First-principles data

With WC, we obtain for a sheet of NbSnS4 a density of states within about 0.4 eV of the Fermi level of 0.342 states/eV per atom. With PBE, we obtain for a neutral V-on-Ta antisite in TaV4Mo in F-43m (24-atom cell) a density of states within about 0.4 eV of the Fermi level of 0.721 states/eV per atom. Calculations on In substituting for Hf in HfZrSe2Te2 in P-3m1 (1 in 4) with LDA yield a density of states within about 0.4 eV of the Fermi level of 0.275 states/eV per atom. With LDA, we obtain for TaNSe in P21/c a density of states within about 0.4 eV of the Fermi level of 0.146 states/eV per atom.